Ta2WO8 (space group Cm), reaction: anode_Li / the RPA on a reaction (on r2SCAN's orbitals, with some energies from r2SCAN) (remark: from its rivals) / mean voltage with Li down to 0.05 V by the RPA: 1.23 V